Simulation summary

HSE06 run on Pd₂Pt₈Ge (space group C2/m) finished: calculated electronic band gap = 0.00 eV
r²SCAN+rVV10 run on Fr4OsO4 (space group I4/m) finished: density of states effective mass for electrons = 10 m_e, effective density of states in the conduction band at 300 K = 8e+20 cm^-3, spacing of the two lowest conduction bands in the spin channel of the CBM = 0.54 eV, hole effective mass m_h* = 19 m_e, density-of-states mass m_d* for holes = 14 m_e, effective DOS N_v (T = 300 K) = 1.3e+21 cm^-3
r²SCAN+rVV10 run on Ca2Sn2S5 (space group Cmc21) finished: bulk modulus B = 25 GPa
r²SCAN run on Ti₂GaC (space group R3̄m) finished: shear modulus of elasticity = 105 GPa, tensile modulus = 255 GPa, Poisson's coefficient ν = 0.21, crystal density = 5.42 g/cm^3, K = 147 GPa, Ranganathan–Ostoja-Starzewski anisotropy index = 0.48
r²SCAN+rVV10 run on C24H23NO5S (space group P1) finished: E_hull = 184 meV atom⁻¹, energy of cohesion = 5.04 eV per atom, crystal density = 1.43 g/cm^3
r²SCAN run on Ti₂MnNiPt₂Al₂ (space group P4̄m2) finished: 3d-projected local density of states at the Fermi level per eV per titanium atom = 0.58, 3d-projected local density of states at the Fermi level per eV per manganese atom = 0.27, 3d-projected local density of states at the Fermi level per eV per nickel atom = 0.71, 5d-projected local density of states at the Fermi level per eV per platinum atom = 0.24, 3p-projected local density of states at the Fermi level per eV per aluminum atom = 0.19
r²SCAN run on ScPd₄Cu (space group Cmmm) finished: mean atoms-in-molecules (AIM) basin volume for Sc = 9.5 Å3, mean atoms-in-molecules (AIM) basin volume for Pd = 16.9 Å3, mean atoms-in-molecules (AIM) basin volume for Cu = 12.6 Å3
r²SCAN run on Zr₃Cu₂Ga₄ (space group C2/m) finished: electric field gradient (EFG) V_zz at copper nuclei = 1.69 ×10²¹ V/m², (V_xx − V_yy)/V_zz at the Cu site = 0.49, Cu quadrupolar coupling constant C_Q (absolute value) = 8.98 MHz, highest zero-field quadrupole resonance frequency of the Cu nuclei = 4.67 MHz